DFT results

Formula; Symmetry; Case; Method; E_ads(Cl) from HSE06+D4 [eV]
Ti5Si3C; P6_3/mcm, no. 193; (11-22) face; the study of adsorption in HSE06+D4 (starting from r²SCAN's structures); -2.91
La2Al17; R-3m, no. 166; (10-11) face; the study of adsorption in HSE06+D4 (starting from r²SCAN's structures); -1.84
Ti3Nb2Mo; P2_1/m, no. 11; (10-1) face; the study of adsorption in HSE06+D4 (starting from r²SCAN's structures); -2.96
Ni5B2; C2/c, no. 15; (11-1) face; the study of adsorption in HSE06+D4 (starting from r²SCAN's structures); -1.77
Ni4GeB; C2/c, no. 15; (010) face; the study of adsorption in HSE06+D4 (starting from r²SCAN's structures); -1.33